DFT results

anatase TiO2 (I41/amd), Co on Ti's site, charge 0, spin 1/2, about C2v symmetry, nucleus: Co with 6 O at 1.77 to 1.92 Å, part of the defect and with the most spin | PBEsol on HSE06 geometries (remark: not checked against measurements; a lower, rearranged state exists) | cobalt-59 electric quadrupole coupling constant eQV_zz/h -118 MHz
zircon-type hafnium orthosilicate, Co_{Hf} center, charge -2, spin 3/2, about Cs symmetry, nucleus: Co with 6 O at 2.05 to 2.33 Å, part of the defect and with the most spin | hybrid DFT (HSE06) (remark: not checked against measurements) | cobalt-59 electric quadrupole coupling constant eQV_zz/h -75.0 MHz | quadrupolar asymmetry parameter ηQ 0.61